1. TeSe5 (P1), -2% uniaxial strain along [001]: PBEsol (remark: doubtful) static dielectric constant ε_0 38.9
2. ZrCe2O6 (P-3m1, No. 164), -0.8% biaxial strain parallel to (0001): PBE static dielectric constant ε_0 59.7
3. ordered Al0.5In0.5N (R-3m, No. 166), +2.25% strain along [0001], no Poisson relaxation: LDA static dielectric constant ε_0 30.9
4. elpasolite CLYC (Fm-3m, No. 225): PBE static dielectric constant ε_0 14.7